{"compound": "dissociative electron attachment to gas-phase WCl3 yielding Cl⁻ and WCl2", "method": "B2GP-PLYP-D3(BJ)//ωB97X-D3(BJ)", "remark": "not checked against measurements; a ground state's spin is unsure", "thermochemical threshold energy at 0 K [eV]": 0.99}
{"compound": "an isolated pair of neutral Ti and I atoms", "system": "lowest electronic state found, classical scattering by the repulsive part of the potential, by centre-of-mass energy", "method": "scalar-relativistic ωB97M-V", "remark": "not checked against measurements", "momentum-transfer cross section (at 100 eV) [Å²]": 4.88, "momentum-transfer cross section (at 300 eV) [Å²]": 2.94, "momentum-transfer cross section (at 1000 eV) [Å²]": 1.49, "momentum-transfer cross section (at 3000 eV) [Å²]": 0.757}
{"compound": "isolated Co adatom on TiN(111) with O adsorbed at full coverage on the would-be N sites of the next layer", "method": "r2SCAN+rVV10", "remark": "an idealized termination", "distance to the nearest O atom (at its lowest site) [Å]": 1.96, "height above the clean surface's outermost atom (at its lowest site) [Å]": 1.00, "Bader charge (at its lowest site) [e]": 0.96, "magnitude of its Hirshfeld spin moment (at its lowest site) [μB]": 2.04}
{"compound": "H3PO4 attack on Si(OH)3-CH2SiH3 (a cluster representing SiC or SiCO) in water leading to Si–C cleavage", "system": "3 extra explicit H2O, [etchant] = 1 M, dissociative mechanism", "method": "PBE0-D3(BJ)/SMD//B3LYP-D4", "remark": "this method missed its lab check", "Gibbs energy of the reactant complex relative to the separated reactants (25 °C) [kJ/mol]": 17.5, "Gibbs energy of the first intermediate relative to the separated reactants (with the bond whole, 25 °C) [kJ/mol]": 136.6, "Gibbs energy of the second intermediate relative to the separated reactants (with the bond broken and nothing in its place, 25 °C) [kJ/mol]": 116.9, "Gibbs energy of the third intermediate relative to the separated reactants (with the bond broken and nothing in its place, 25 °C) [kJ/mol]": 116.3, "Gibbs energy of the fourth transition state relative to the separated reactants (Si-O forms, 25 °C) [kJ/mol]": 129.3, "Gibbs energy of the product complex relative to the separated reactants (25 °C) [kJ/mol]": -59.8}
{"compound": "CO on Si-terminated tetragonal MoSi2(112) with 12.1 preadsorbed O atoms per nm²", "system": "supercell area of 1.24 nm²", "method": "optB88-vdW//rev-vdW-DF2", "remark": "the same calculation in rev-vdW-DF2 missed its lab check on clean surfaces; the surface itself rearranges; the layer has a lower arrangement that the search missed; may include a further rebuilding of the surface", "adsorption energy (negative if bound) [eV]": -0.72, "change in adsorption energy from the clean surface (positive if weaker) [eV]": 0.02}
{"compound": "Si + Sc system (two neutral atoms in free space)", "system": "lowest potential curve found, separated-atom asymptote set to zero", "method": "scalar-relativistic Hartree-Fock", "remark": "not checked against measurements", "interaction energy (1 Å apart) [eV]": 79.94, "interaction energy (1.1 Å apart) [eV]": 51.75, "interaction energy (1.2 Å apart) [eV]": 33.77, "interaction energy (1.3 Å apart) [eV]": 22.54, "interaction energy (1.4 Å apart) [eV]": 15.43, "interaction energy (1.5 Å apart) [eV]": 10.81}
{"compound": "CH2NH adsorbed on the Si-terminated HfSi(210) surface (b < c < a)", "method": "rev-vdW-DF2", "remark": "this method missed its lab check on binding energies", "harmonic free energy of adsorption at 10 Pa (200 °C) [eV]": -0.52, "harmonic free energy of adsorption at 10 Pa (300 °C) [eV]": -0.25, "harmonic free energy of adsorption at 10 Pa (400 °C) [eV]": 0.02}
{"compound": "gas-phase dissociation GeH3(NEtMe) → GeH2(NEtMe) + H", "method": "ωB97M-V//ωB97X-D3(BJ)", "remark": "not checked against measurements", "bond dissociation energy at 0 K [eV]": 3.33}
{"compound": "bare Ru(0001) surface versus a methylated amorphous SiO2 surface used to model SiOCH, with 2.8 Si-CH3 and 1.4 OH per nm²", "system": "initial uptake of RuO4 after the inhibitor benzotriazole (100 Pa; a full layer wherever it stays), precursor pressure at the surface 10 Pa", "method": "transition-state theory on r2SCAN+rVV10 (no better than guessing on published processes)", "remark": "this method missed its lab check on sticking probabilities; first steps on ideal surfaces, not a film's selectivity; one patch of a glass that a learned potential made; the slab may have a lower form; this approach missed its lab check on selectivity; uptake on Ru(0001) may be too high; uptake on SiOCH may be too low", "log10 of the uptake rate on Ru(0001) over that on SiOCH (150 °C)": 13.2, "log10 of the uptake rate on Ru(0001) over that on SiOCH (250 °C)": 11.5, "log10 of the uptake rate on Ru(0001) over that on SiOCH (350 °C)": 10.2}
{"compound": "amorphous HfO2 with 6.7 OH per nm²", "system": "reaction Hf(NMe2)4 → HfC8H24N4(H)* (in which the surface's O-H bond parts, with what it took from the surface in brackets; Hf(NMe2)4 = tetrakis(dimethylamido)hafnium) at a full inhibitor layer of hexanethiol (bound by HexSH + OH* → C6H13S* + H2O; 4.2 per nm²), less one molecule per cell,, 1.19 nm² cell", "method": "HSE06-D3(BJ)//r2SCAN+rVV10", "remark": "not checked against measurements; from a constrained structure, not a true saddle; one patch of a glass that a learned potential made; the reference layer relaxed to a lower form; the top may be a constrained point on the way into the layer", "transition-state energy (relative to the separated reactants) [eV]": -0.42, "shift of the transition-state energy by the inhibitor (inhibited less uninhibited surface, each at its best site) [eV]": 2.06}
{"compound": "diffusion of the O vacancy in bulk corundum Al2O3", "system": "charge +2", "method": "DD-PBE0", "remark": "not checked against measurements; no finite-size charge correction", "migration barrier [eV]": 1.91}
{"compound": "the gas-phase reaction [InHCl2]2 → 2 InHCl2", "method": "a collision-limit estimate on ωB97M(2)//PBE0-D3(BJ)", "remark": "not checked against measurements", "log10 of an upper bound on the high-pressure rate constant in s⁻¹ (200 °C)": 4.0, "log10 of an upper bound on the high-pressure rate constant in s⁻¹ (300 °C)": 6.6, "log10 of an upper bound on the high-pressure rate constant in s⁻¹ (400 °C)": 8.3}
{"compound": "OH-containing amorphous SiO2 (OH/Si molar ratio 1/6, cell composition Si36O75H6)", "system": "reaction Si-OH + NH3 → Si-NH2 + H2O of one molecule with one Si-OH bond, at one 1.62 Å bond picked for a low product, with the attacked Si bonded to 4 O, and the leaving O to 1 H and 1 Si at an angle of 114° to the bond, in the product", "method": "r2SCAN+rVV10", "remark": "the glass is a bond-switching model", "distance from the attacked Si to the molecule's N [Å]": 1.72}
{"compound": "monoclinic (P21/c) Hf0.5Zr0.5O2 with Nb on 12.5% of the cation sites and N on 6.25% of the anion sites", "system": "stress-free, one quasi-random Hf14Zr14Nb4O60N4 cell", "method": "HSE06 on r2SCAN+rVV10 geometries", "remark": "not checked against measurements", "highest filled level relative to the polar Pca21 phase's (aligned at the anions) [eV]": -0.12, "lowest empty level relative to the polar Pca21 phase's (aligned at the anions) [eV]": 0.05}
{"compound": "α-cristobalite SiO2(101) with a single-silanol density of 4.9 nm⁻²", "system": "band of the O-H stretch of weakly hydrogen-bonded OH bonded to Si (one mode per cell) at the reacting site after the step O-H* + SiMe2(NMe2)2 → O-SiMe2(NMe2)* + HNMe2, 1.6 nm² surface cell", "method": "r2SCAN+rVV10", "remark": "not checked against measurements; the product may have lower forms", "infrared intensity (per cell, field normal to the surface) [km/mol]": 6.6}
{"compound": "a-InGaZnO4 obtained at a quenching rate of 3 K ps⁻¹", "system": "O atom (neighbours Ga at 1.84 Å (which has 4 O), Ga at 1.97 Å (5 O), In at 2.15 Å (6 O)), melt-quench model no. 8, without defects", "method": "r2SCAN ΔSCF", "remark": "not checked against measurements; a learned potential made the glass", "core-level O 1s binding-energy shift (relative to its element's mean in the defect-free film) [eV]": -0.46}